Calculated properties

AgIn2Sn [P4mm]; DFT-HSE06; bulk modulus K 47 GPa
MgCu4Sn [F-43m], +2% biaxial strain in the (001) plane, other dimensions held; DFT-PBEsol (remark: without LO-TO splitting); maximum zone-center phonon frequency (no LO-TO splitting) 290 cm-1
Mg2Hg4Te3Se3 [P1]; PET-OMat-S (machine-learned potential); Voigt–Reuss–Hill shear modulus 13.10 GPa; VRH Young's modulus 35.20 GPa; frequency of the highest optical mode at Γ in the computed cell 272.3 cm-1; ΔH_mix relative to MgHg2Te3 (Imm2) and MgHg2Se3 (Imm2) 18.63 meV/atom; Hill-averaged Poisson ratio 0.344; longitudinal wave velocity of the polycrystalline aggregate 2.974 km/s
TaWMoRu [F-43m]; DFT (LDA) (remark: without LO-TO splitting); maximum zone-center phonon frequency (no LO-TO splitting) 234 cm-1
BaSrZrPdO6 [F-43m]; DFT (LDA) (remark: doubtful); hole conductivity effective mass (directional harmonic mean) 2.089 m_e
Sc3In3Al2N8 [P2/m]; PET-OMat-S (machine-learned potential); bulk modulus K 187 GPa
Ti3Cu4Ga2 [P-62m]; DFT-r2SCAN; density 7.027 g cm⁻³; avg. NN distance rNN 2.458 Å; unit-cell parameter a 6.264 Å; lattice constant c 3.736 Å; avg. NN distance at the Ga site (9 neighbors) 2.584 Å
MgNi2AuN [P4/mmm]; r2SCAN+rVV10; electronic DOS in a window of about ±0.4 eV centered on the Fermi energy 0.599 states/eV per atom
magnesium aluminum oxide [Cmcm], under uniaxial strain of +1.5% in the [100] direction; rigid-ion Morse (force field); energy relative to the unstrained structure 2.467 meV/atom; σ (uniaxial, tension positive) 6.095 GPa
SrInB2O6 [R-3]; OFR2; mean atomic volume 12.5 Å³ per atom
CuAlI4 [I-4]; DFT-PBEsol (remark: doubtful); hole conductivity effective mass (directional harmonic mean) 0.970 m_e
TiOsTe [F-43m]; N12; calculated direct gap Eg,dir 0.867 eV
Sc2PBi [P63/mmc], biaxially strained by +0.5% in the (11-20) plane; DFT-HSE06; mean atomic volume 22.7 Å³ per atom
B1 lead sulphide, +1% strain along [110], no Poisson relaxation; MACE-MPA-0 (machine-learned potential); energy relative to the unstrained structure 0.684 meV/atom; σ (uniaxial, tension positive) 0.797 GPa
Sc2ZrGa [P4/mmm]; SG4 (remark: without LO-TO splitting); maximum zone-center phonon frequency (no LO-TO splitting) 212 cm-1
In3Al2P2Sb3 [R3m], +3% biaxial strain in the (0001) plane, other dimensions held; DFT-r2SCAN (remark: without LO-TO splitting); maximum zone-center phonon frequency (no LO-TO splitting) 405 cm-1